Crystal & Symmetry & Functional & Calculated band-gap energy [eV] \\
\hline
NbCsB$_2$O$_6$ & Pmn2$_1$ & r2SCANh & 4.72 \\